Simulation summary

| crystal | system | functional | remark | ¹⁷O quadrupole coupling constant (C_Q) [MHz] |
|---|---|---|---|---|
| InGaZnO$_4$ in the amorphous state | O atom (bonded to 1 In and 2 Ga; 3.22 Å from the defect) at interstitial H (charge +1; as a hydroxyl; nearest metals In at 2.5 Å, In at 2.7 Å, Ga at 2.7 Å, Ga at 2.9 Å and In at 3.1 Å) | HSE06 on r²SCAN geometries | such values missed their lab check; a learned potential made the glass | 5.80 |